Simulation summary

Q: What does PBE0-D3(BJ)//ωB97X-D3(BJ) give for the gas-phase dissociative electron attachment e⁻ + OsH → Os⁻ + H (remark: not checked against measurements)?
A: The thermochemical threshold at 0 K is 1.61 eV.

Task: estimate the PBEsol ΔSCF on r2SCAN+rVV10 geometries result for a surface O atom (bonded to 2 Al, and to Hf of the adsorbate; accepting an H bond from O; level with the adsorbate-free surface's top heavy atom) beside the adsorbed product of the step O-H* + HfCl4 → O-HfCl3* + HCl on (0001)-oriented α-Al2O3 with its surface hydroxylated to 15.3 bridging OH per nm² (θ = 0.73 nm⁻²) (remark: its lab check passed, but had no case like this; the product may have lower forms).
Answer: O 1s core-electron binding energy (CEBE) from the adsorbate-free substrate's vacuum level on a scale anchored to one measured line 534.24 eV and O 1s CLS relative to the substrate component -0.10 eV

Task: estimate the r2SCAN on r2SCAN+rVV10 geometries result for intact adsorbed NH3 on bare monoclinic HfO2(-111) (coverage 0.76 per nm²).
Answer: ΔE_vac (adsorbate-covered minus adsorbate-free surface) -0.60 eV

Task: estimate the harmonic transition-state theory on RPBE//rev-vdW-DF2 result for *C2H6 → *C2H5 + *H over Mo(321) (remark: the reactant is unbound in this method, so this means little).
Answer: log₁₀ of the forward rate constant kf (s⁻¹) at 200 °C 6.0, log₁₀ of the forward rate constant kf (s⁻¹) at 300 °C 7.0 and log₁₀ of the forward rate constant kf (s⁻¹) at 400 °C 7.7

Q: What does HISS give for a-InGaZnO (In:Ga:Zn = 5:1:6) with one O atom replaced by N (O site with d(O–Ga) = 1.84 Å and d(O–In) = 2.06, 2.16 Å in the defect-free cell, εF at CBM, μ = ½E(N2) and ½E(O2)) (remark: a learned potential made the glass; not checked against measurements, and a related check on crystals missed; a single hole may be bound too weakly; one site in one model)?
A: The charged-state formation energy (q = 0) is 4.70 eV.

Q: What does transition-state theory on HSE06-D3(BJ)//r2SCAN+rVV10 give for the reaction O-H* + EtI → O-C2H5* + HI (EtI = iodoethane) on amorphous SiO2 with 4.1 OH per nm² (1.45 nm² cell, gas at 10 Pa) (remark: r2SCAN+rVV10 missed its lab check on sticking probabilities; one patch of a glass that a learned potential made; the slab has a lower form)?
A: The Arrhenius Ea of the reaction from the adsorbed state at 250 °C is 2.16 eV, the log10 of the rate constant from the adsorbed state in s⁻¹ at 250 °C is -7.9, the log10 of the rate constant of the reverse reaction in s⁻¹ at 250 °C is -2.5 and the decadic logarithm of the reaction probability per incident molecule at 250 °C is -16.7.

Q: What does DFT-r2SCAN give for a Ga atom (bonded to 5 O; 3.58 Å from the defect) at an O vacancy holding one H (charge -1; as H on metal; the missing O was bonded to 3 Ga; nearest metals Ga at 1.3 Å, Ga at 1.6 Å, Ga at 2.6 Å, Ga at 3.5 Å and Ga at 3.5 Å) in amorphous Ga2O3 (remark: not checked against measurements; a learned potential made the glass; metals trap two of the electrons, and in HSE06 such forms are almost never as stable as charge +1; without the cell's charged background, about 0.2 eV higher per unit of positive charge; with the core hole its sign may differ)?
A: The Ga 1s XPS binding energy shift (initial-state approximation) referenced to the mean of all Ga sites in the defect-free film is -0.24 eV and the initial-state Ga 1s core-level shift (CLS) from the same atom's binding energy in the pristine structure is -0.04 eV.

Q: What does DD-RSH-CAM give for Ti_Hf in hafnium zirconate [P2_1, monoclinic] (chemically ordered alloy) (remark: less sure for a partly filled d or f shell; the carriers may be the host's own; a charge may not be stable; this method missed its lab check)?
A: The trap level Et − Ev (+2/0) is 1.69 eV and the trap depth Ec − Et (+2/0) is 5.05 eV.